First-principles data

formula & system & theory & remark & result \\
\hline
second intermediate in the aqueous cleavage of the Ti-O bond of Ti(OSiH3)2(OH)-OSiH3 (a cluster model of a silicate of Ti) by F⁻ & 3 further explicit waters, etchant at 1 mol/L, a path on which the metal first binds the new group; at this point: with the bond whole and a new group other than water on the metal & B3LYP-D4/C-PCM & - & titanium–oxygen separation along the bond to the leaving group 2.236 Å; titanium–fluorine distance in the new bond 1.877 Å; angle of the new bond relative to the bond to the leaving group 168 deg \\
amorphous Si3N4 with surface densities of 4.3 F per nm² and 4.3 NH per nm² & C atom (bonded to 2 C and N) of intact adsorbed aniline, θ = 0.86 nm⁻² & HSE06 ΔSCF on r2SCAN+rVV10 geometries & not checked against measurements; one small patch, and a learned potential made the glass; the surface is metastable, as it has a lower form & binding-energy shift ΔE_b of the C 1s photoemission peak from that of C bound to N and 2 C in gaseous benzenamine -0.09 eV \\
Ni(tmeda)(C2H5)Cl adsorbed on Al-terminated NiAl(100) & tmeda: tetramethylethylenediamine & rev-vdW-DF2 & a bond is so stretched that an adsorbate may be little more than its pieces; a pose with a barely broken bond is lower; some starts fell apart, so it may be short-lived & r(Ni–Cl) within the adsorbate 2.38 Å \\
In-site vacancy near the interface of HfO2 atop In-terminated InAs(001) & 6.7 Å into the InAs from interface 2, the lower cation-terminated (001) face of InAs against HfO2, at a site bonded to 4 As & r2SCAN meta-GGA & one site in one model; one charge is only metastable; the defect moves or rebonds away from this site; a broken-symmetry spin state; the same calculation in HSE06 missed its lab check & thermodynamic charge transition level ε(0/-1) referenced to the InAs valence band maximum 0.43 eV \\